Calculated properties

Q: What does r²SCAN give for La10Si3Sb3 (space group P-62m)?
A: The calculated band gap is 0.00 eV.

Q: What does r2SCAN with spin–orbit coupling give for BiP3O9 (space group P21/c)?
A: The valence spin splitting is 0.00 meV, the valence spin splitting coefficient α is 0.00 eV Å, the conduction spin splitting is 0.00 meV and the conduction spin splitting coefficient α is 0.00 eV Å.

Q: What does r2SCAN+U+rVV10 give for MoO(HSO4)(SO4) (space group P2_1/c)?
A: The hole mass (along b) is 26 m_e.

Q: What does r²SCAN give for V2Mo2C3 (space group C2/m)?
A: The elastic constant (C46) is 3.4 GPa.

Task: estimate the r²SCAN result for NbCo2Ir (space group P4/mmm).
Answer: Curie Weiss temperature 285 K

Q: What does r2SCAN+U give for CaLaV2O6 (space group Pm)?
A: The electrons per atom (filled shells, La 5d) is 1.2, the band centre from the valence band top (filled shells, La 5d) is -4.91 eV, the electrons per atom (filled shells, La 4f) is 0.2, the band centre from the valence band top (filled shells, La 4f) is -3.78 eV, the electrons per atom (filled shells, V 3d) is 3.0 and the band centre from the valence band top (filled shells, V 3d) is -3.57 eV.

Q: What does r²SCAN give for LaMgRu (space group Cmce)?
A: The permittivity at 633 nm (ε1) is 9.4 and the permittivity at 633 nm (ε2) is 19.

Q: What does r2SCAN+rVV10 give for Ba4PtO (space group C2/c)?
A: The volume is 40.9 Å³ per atom.

Q: What does r2SCAN+rVV10 shifted to the HSE06 gap give for Rb2NaTl3Cl6 (space group C2/m)?
A: The onset of direct absorption at 1 per μm is 4.63 eV, the calculated onset above band gap is 0.15 eV, the onset of direct absorption at 10 per μm is 5.12 eV, the direct absorption at 589 nm is 0.00 per μm and the efficiency of an ideal solar cell 0.5 μm thick by direct absorption is 0.0 %.

Task: estimate the r²SCAN result for Rh2AuSn4 (space group R-3m).
Answer: electrons per atom (filled shells, Rh 4d) 8.5, band centre from the Fermi level (filled shells, Rh 4d) -2.58 eV, electrons per atom (filled shells, Au 5d) 9.6, band centre from the Fermi level (filled shells, Au 5d) -5.02 eV, electrons per atom (filled shells, Sn 5s) 1.4 and band centre from the Fermi level (filled shells, Sn 5s) -7.59 eV

Task: estimate the r²SCAN result for Ir3In2S2 (space group R-3m).
Answer: mean Bader charge (Ir) -0.30 e, mean Bader charge (In) 1.00 e and mean Bader charge (S) -0.55 e

Task: estimate the r²SCAN result for Cu6SnWSe8 (space group F-43m).
Answer: electrons per atom (filled shells, Cu 3d) 9.7, band centre from the valence band top (filled shells, Cu 3d) -2.36 eV, electrons per atom (filled shells, Sn 5s) 1.3, band centre from the valence band top (filled shells, Sn 5s) -8.28 eV, electrons per atom (filled shells, Sn 5p) 2.0 and electrons per atom (filled shells, W 5d) 5.0

Task: estimate the r2SCAN+rVV10 result for Fr2PoBr6 (space group Fm-3m).
Answer: electron density of states mass 1.2 m_e, effective density of conduction states at 300 K 3.2e+19 per cm³, distance to the next conduction band 0.95 eV, hole mass 2.1 m_e, hole density of states mass 7.1 m_e and effective density of valence states at 300 K 4.7e+20 per cm³

Q: What does r2SCAN+rVV10 give for Sr4BiTe2Br (space group I4/mmm)?
A: The electrons per atom (filled shells, Te 5p) is 5.4, the band centre from the valence band top (filled shells, Te 5p) is -2.29 eV, the electrons per atom (filled shells, Br 4p) is 5.7 and the band centre from the valence band top (filled shells, Br 4p) is -4.80 eV.

Task: estimate the r²SCAN result for PdSn3 (space group Cmce).
Answer: elastic constant (C11) 100 GPa, elastic constant (C12) 42.6 GPa, elastic constant (C13) 49.7 GPa, elastic constant (C22) 133 GPa, elastic constant (C23) 56.2 GPa and elastic constant (C33) 132 GPa

Task: estimate the r²SCAN result for NaCeO(AsO4) (space group C2/c).
Answer: energy above hull 38 meV/atom, cohesive energy 5.16 eV/atom and density 4.31 g/cm³